DFT results

At the r2SCAN+rVV10//rev-vdW-DF2 level, the net process consuming one MoCl5(g) and 5/2 Al(CH3)3(g) and releasing 5/2 Al(CH3)2Cl(g) and 5/2 CH3Cl(g) per atom of solid Mo deposited (remark: this method missed its lab check, putting depositions too far uphill) shows an electronic energy of reaction of -1.76 eV, a Gibbs free energy change at 200 °C for gaseous reactants and products each at 1 bar of -2.52 eV, a Gibbs free energy change at 300 °C for gaseous reactants and products each at 1 bar of -2.68 eV and a Gibbs free energy change at 400 °C for gaseous reactants and products each at 1 bar of -2.84 eV.